{"compound": "monoclinic ZrO2", "space_group": "P21/c", "system": "Ir on Zr's site, charge +1, spin 1, about C1 symmetry, nucleus: Zr with 7 O at 2.02 to 2.37 Å, 3.43 Å from the atom with the most spin", "method": "DD-PBE0 on HSE06 geometries", "remark": "not checked against measurements; the ground state is unsure", "⁹¹Zr nuclear quadrupole coupling constant (NQCC) [MHz]": -32.5}
{"compound": "ordered Hf0.5Zr0.5O2", "space_group": "Pc, no. 7", "system": "fluorine–yttrium defect pair (FO–YHf), polar orthorhombic phase, Hf and Zr in alternate (001) planes, charge -1, spin 1/2, on the O site with 1 Hf and 2 Zr at a mean 2.11 Å, about C1 symmetry, nucleus: Zr with 6 O at 2.11 to 2.39 Å and 1 F at 2.18 Å, with the most spin", "method": "DD-PBE0 on HSE06 geometries", "remark": "not checked against measurements; this charge is never the stable one", "⁹¹Zr nuclear quadrupole coupling constant (NQCC) [MHz]": 22.4}